## amorphous-phase Si₄O₅N₂, one H2 molecule, energetically preferred site in one glass model, centered 2.83 Å from the nearest atom of the unperturbed network, closest approach H–O at 2.67 Å
r2SCAN on r2SCAN+rVV10 geometries results
remark: not checked against measurements; a learned potential made the glass
solution energy (from the free gas, negative if bound): -0.03 eV

## (Dy, H) co-doped anatase TiO₂ (1 Dy_Ti + 1 H_i in 8 f.u.), lowest-energy configuration found, zero stress, space group P1, axes of the ideal anatase cell with a ≤ b
DFT-PBEsol results
remark: not checked against measurements
lattice constant a: 3.764 Å
lattice constant b: 3.795 Å
lattice constant c: 10.095 Å
volume per formula unit: 36.04 Å³
largest deviation of a cell angle from 90°: 0.8 degrees

## β-Si₃N₄ (0001) slab with 6.0 surface NH₂ and 6.0 surface NH per square nanometer, etch step (*N)SiF3 + H2O(g) → *NH + SiF3(OH)(g) (H2O breaking the last Si-N back bond; once the site has reacted with 2 HF; the site also has a dative bond), cell area 1.50 nm²
rev-vdW-DF2//r2SCAN+rVV10 results
remark: r2SCAN+rVV10 missed its lab check on barriers; the reference surface relaxed to a lower form
activation barrier (from the adsorbed state): 1.07 eV
transition-state energy (relative to the separated reactants): 0.57 eV
reverse barrier (from the adsorbed products): 1.52 eV

## Al1 Cu3 (Pmmn), off-stoichiometric with 0.2 at% extra Al, axes chosen so that a < b
RPBE + transition-state theory with r2SCAN vibrations results
remark: the same calculation in r2SCAN missed its lab check on diffusion in compounds; leaves out a mechanism that could be faster; a lower path may exist
Arrhenius activation energy at 300 °C of the net-transport (not tracer) diffusivity of Al (along c): 1.57 eV
log10 of the net-transport (not tracer) diffusivity of Al in cm²/s at 100 °C (along c): -24.7
log10 of the net-transport (not tracer) diffusivity of Al in cm²/s at 300 °C (along c): -17.6
log10 of the net-transport (not tracer) diffusivity of Al in cm²/s at 400 °C (along c): -15.5

## one Hf atom on suspended single-layer 1H-TaS₂ with two vertically aligned S vacancies, one per face, saddle-point geometry for through-sheet diffusion
rev-vdW-DF2 results
distance from the sheet's mid-plane: 0.53 Å
Bader charge of Hf: 1.42 e
Hirshfeld moment of Hf: 0.00 μB
net spin moment: 0 μB
shortest Hf-S distance: 2.48 Å
shortest Hf-Ta distance: 2.77 Å

## clean Cu(111) surface, F atom (bonded to 3 Cu of the surface; one of 2 alike) of reacted F2 (split into 2 × F (on Cu)), surface coverage 1.14 nm⁻²
RPBE ΔSCF on r2SCAN+rVV10 geometries results
remark: its lab check passed, but had no case like this; other products may be lower
core-level F 1s binding energy (from the Fermi level, calibrated to one measured line): 683.04 eV

## clean CoSi₂(111) with the surface stacking sequence Si/Co/Si, surface Si atom (bonded to 2 Co and Si, and to O of the adsorbate; 0.1 Å above the adsorbate-free surface's top heavy atom) beside adsorbed atomic O, surface coverage 0.91 nm⁻²
r2SCAN+rVV10 results
remark: a bond of the surface opens
bond length Si-Co: 2.21 Å
bond length Si-Si: 2.56 Å
bond length Si-O (to the adsorbate): 1.71 Å

## Si (Fd3̄m), ordered alloy formed by replacing 1 out of every 16 Si atoms with Zn, F4̄3m Si₁₅Zn cell, zero net charge, (111)[112̄] shear deformation with all other strains free to relax
DFT-r2SCAN results
strain energy (at 1.4% shear strain): 0.5 meV/atom
strain energy (at 3.5% shear strain): 2.7 meV/atom
strain energy (at 7% shear strain): 10.6 meV/atom
strain energy (at 10.5% shear strain): 24.0 meV/atom
strain energy (at 14% shear strain): 43.2 meV/atom
strain energy (at 17.5% shear strain): 67.9 meV/atom

## interstitial-type H defect near the boundary of non-crystalline HfO₂ on non-crystalline InGa₃Zn₂O₈, depth of 1.1 Å in amorphous InGa₃Zn₂O₈ from interface 1, 1 O neighbor(s) in charge state +1, 2 Zn neighbor(s) in charge state -1
HISS results
remark: one site in one model; shallow levels aren't counted
stable charge across the gap of amorphous InGa3Zn2O8: 1 e

## amorphous HfO₂ film on amorphous Al₂O₃, O atom (bonded to 1 Al at 1.83 Å and 2 Hf at 2.09 to 2.13 Å; 2.8 Å from the defect's centre; 1.7 Å into the amorphous HfO2 from the interface) at an O vacancy (charge 0; 3.1 Å into the amorphous HfO2 from the interface) in a stack
PBEsol ΔSCF on HSE06 geometries results
remark: atoms' shifts narrowly missed their lab check; one small model of the interface
core-level O 1s binding-energy shift (relative to the same atom without the defect): 0.07 eV
initial-state part of the O 1s shift (relative to the same atom without the defect): 0.19 eV
final-state (screening) part of the O 1s shift (relative to the same atom without the defect): -0.12 eV

## amorphous phase of In-Ga-Zn-O with 4:2:3 cation stoichiometry, O atom (bonded to 3 In; 3.99 Å from the defect) at interstitial H (charge +1; as a hydroxyl; nearest metals Zn at 2.4 Å, In at 2.5 Å, Zn at 2.6 Å, In at 2.7 Å and Ga at 3.0 Å)
DFT-r2SCAN results
remark: not checked against measurements; a learned potential made the glass; without the cell's charged background, about 0.2 eV higher per unit of positive charge; with the core hole its sign may differ
initial-state O 1s binding-energy shift (relative to its element's mean in the defect-free film): 0.01 eV
initial-state O 1s binding-energy shift (relative to the same atom without the defect): 0.08 eV

## otherwise clean Si(001)-(2×1) surface, reaction Br* + H* → HBr(g) (recombinative desorption) at the two atoms of one dimer (Si-Br and Ge-H), surface supercell of 2.36 nm²
rev-vdW-DF2//r2SCAN+rVV10 results
remark: r2SCAN+rVV10 missed its lab check on barriers; a lower path may exist; no saddle was found
activation barrier: 2.23 eV